Calculated properties

thermal ALD of ScSi on Sc/Si-terminated ScSi(010) (axes c < a < b) from Sc(Me-amd)Cp2, then SiH3N(CH3)2, doses: 10 Pa for 2 s then 100 Pa for 10 s, with 5 s purges, Me-amd: N,N'-dimethylacetamidinate by a mean-field microkinetic model on rev-vdW-DF2 (worse than guessing on published processes) (remark: this model missed its lab check; the model has no silicide that is richer in Si; the precursor already loosens a ligand as it lands; the model has no sink for the precursor's carbon, so any that stays limits growth; no growth of ScSi, with solid C favoured; that may be false, as this functional puts deposition too far uphill) => net Sc growth per cycle (100 °C) 0.00 atoms/nm², net Sc growth per cycle (200 °C) 0.00 atoms/nm²